Simulation summary

When the (201) surface of ZrCoSi (Pnma) is calculated with r²SCAN, the work function is 3.89 eV.
When a (100)-oriented CuAu-ordered In₀.₅Ga₀.₅Sb surface is calculated with r2SCAN+rVV10, the surface energy is 0.60 J/m2.
When Sc₈Zr₄ReCo₂InSi₂ (Immm) is calculated with r²SCAN, the net moment is 0.00 μB/atom.
When ZrCuP2 (P4/nmm) is calculated with r²SCAN, the volume is 15.1 Å³/atom.
We ran HSE06 on Hg35CdO35(O3) (P1) and found that its theoretical band gap with spin-orbit coupling is 2.50 eV and its energy above competing phases is 34 meV/atom.
We ran PBEsol on Fe₄BP₂ (I4/mcm) (compare: mixture) and found that its volume in PBEsol is 10.11 Å³ per atom, its formation energy in PBEsol is -0.454 eV per atom and its largest moment on an atom in PBEsol is 1.00 μB.
Experiment gives ZnGeP2 (I-42d) a formation enthalpy of -96.7 kJ/mol. We ran r²SCAN on zinc germanium phosphide (I4̄) and found that its energy of formation is -0.28 eV/atom.
We ran r²SCAN on Zn₂(N₃)N (Pna2₁) and found that its bulk modulus is 72 GPa.
We ran r²SCAN on a (201)-oriented OsSeS surface (P2₁3) and found that its work function is 5.04 eV.
When a (101)-oriented LaZnSbO surface (P4/nmm) is calculated with r2SCAN+rVV10, the surface energy is 0.86 J/m2.
We ran r²SCAN on Ir₄Si₉ (I4/m) and found that its density is 8.51 g/cm³, its energy above competing phases is 63 meV/atom, its cohesive energy is 5.91 eV/atom and its states at Fermi level is 0.25 per eV per atom.
When Ca₂Sc₅As₅S₂ (I4/mmm) is calculated with r²SCAN, the net moment is 0.00 μB/atom.
We ran r²SCAN on Ca₂YbCd₂As₂Se₂ (R3̄m) and found that its volume is 24.9 Å³/atom.
When MnGa₁₅As₁₅Se (Cm) is calculated with r²SCAN, the bulk modulus is 70 GPa.
We ran r²SCAN on Mn2Fe3Co4Pd9 (P4/mmm) and found that its bulk modulus is 178 GPa.
We ran r²SCAN on Hf₅Ti₂N₈ (Immm) and found that its theoretical band gap is 0.00 eV.